{"compound": "GaAlP2", "space_group": "R3m", "system": "C on P's site, site 3a at 0 0 0.12", "method": "r²SCAN with HSE06 band edges", "acceptor ionization energy (0/-) [eV]": 0.07, "transition level ε(0/-) measured down from the CBM [eV]": 2.19}
{"compound": "Ni2Sc2O7", "space_group": "Fd-3m", "system": "Cl_O defect, 48f (0.34, 0.12, 0.12)", "method": "r²SCAN with HSE06 band edges", "remark": "further charges may be stable", "transition level ε(+/0) measured from the VBM [eV]": 1.97, "donor ionization energy (+/0) [eV]": 0.03}